K-doped Cu2O (10^15.1 cm⁻³) grown at 880 °C with an anion share of 0 was studied in our DFT code (r2SCAN), where its log10 of the free hole concentration p in cm⁻³ equals 20.26, its acceptor ionization energy equals 0.145 eV and its base-10 logarithm of the compensating charge per cubic centimeter equals 16.11.
AlSb with 28% GaSb, doped with 10^19.35 cm⁻³ Zn, grown at 700 °C with anion share 0.4 and 10^−1 bar of hydrogen, annealed at 450 °C was studied in HSE (33% exact exchange) defect energies in mass action, where its log10 of the free hole concentration p in cm⁻³ equals 19.35, its base-10 logarithm of the compensating charge per cubic centimeter equals 14.27 and its dopant supersaturation equals -0.262 eV.
Within VASP (PBEsol with hybrid band edges), Zn-doped CuI (10^16.5 cm⁻³) grown at 350 °C with an anion share of 0.75 is found to have a log10 of the free hole concentration p in cm⁻³ of 19.14 and an acceptor ionization energy of 0.150 eV.
the 4H polytype of SiC containing 10^20.24 Al dopant atoms/cm³ after 2200 °C growth in a 10^−1 bar hydrogen ambient with anion share 1 followed by annealing at 1200 °C was studied in our DFT code (r2SCAN) (remark: hydrogen from H2 or its compound with the anion, whichever gives it the lower chemical potential), where its log10 of the free hole concentration p in cm⁻³ equals 19.87, its log10 of the solid solubility limit in atoms/cm³ equals 20.65 and its dopant supersaturation equals -0.434 eV.
the 4H polytype of SiC containing 10^17.8 Al dopant atoms/cm³ after 1200 °C growth in a 10^−1 bar hydrogen ambient with anion share 1 followed by annealing at 1200 °C was studied in HSE06 defect energies in mass action (remark: hydrogen from H2 or its compound with the anion, whichever gives it the lower chemical potential), where its log10 of the free hole concentration p in cm⁻³ equals 16.91 and its dopant supersaturation equals -0.431 eV.
Within our DFT code (r2SCAN), Nb-doped WS2 (10^20.5 cm⁻³) grown at 1100 °C with an anion share of 0.77 is found to have a log10 of the free hole concentration p in cm⁻³ of 20.50 and a dopant supersaturation of -0.263 eV.
Within HSE (33% exact exchange) defect energies in mass action, GaSb, doped with 10^19 cm⁻³ Cd, grown at 525 °C with anion share 0.45 is found to have a log10 of the free hole concentration p in cm⁻³ of 19.00 and a dopant supersaturation of -0.248 eV.
Na-doped SnS (10^19.95 cm⁻³) grown at 375 °C with an anion share of 1 was studied in VASP (PBEsol with hybrid band edges), where its log10 of the free hole concentration p in cm⁻³ equals 19.95, its acceptor ionization energy equals 0.00140 eV, its log10 of the solid solubility limit in atoms/cm³ equals 19.94 and its dopant supersaturation equals 0.00446 eV.
Within VASP (PBEsol with hybrid band edges), WSe2 with 20% WS2, doped with 10^20.61 cm⁻³ Ta, grown at 900 °C with anion share 0.8 is found to have a log10 of the free hole concentration p in cm⁻³ of 20.61, an acceptor ionization energy of 0.167 eV and a dopant supersaturation of 0.0842 eV.
Within our DFT code (r2SCAN), Na-doped SnSe (10^16 cm⁻³) grown at 540 °C with an anion share of 0.5 is found to have a log10 of the free hole concentration p in cm⁻³ of 19.73, a base-10 logarithm of the compensating charge per cubic centimeter of 14.58, a log10 of the solid solubility limit in atoms/cm³ of 20.35 and a dopant supersaturation of -0.849 eV.
Be-doped BAs (10^19.67 cm⁻³) grown at 875 °C with an anion share of 0.6 was studied in HSE (25% exact exchange, 33% in cubic BN) defect energies in mass action, where its log10 of the free hole concentration p in cm⁻³ equals 19.67, its base-10 logarithm of the compensating charge per cubic centimeter equals 12.62 and its dopant supersaturation equals 0.340 eV.
Within VASP (PBEsol with hybrid band edges), niobium-doped WSe2 with a dopant concentration of 10^20.6 cm⁻³, annealed at 425 °C after growth at 1100 °C, an anion share of 0.3 and a hydrogen partial pressure of 10^−3.5 bar is found to have a log10 of the free hole concentration p in cm⁻³ of 20.60, an acceptor ionization energy of 0.139 eV, a log10 of the solid solubility limit in atoms/cm³ of 20.86 and a dopant supersaturation of -0.171 eV.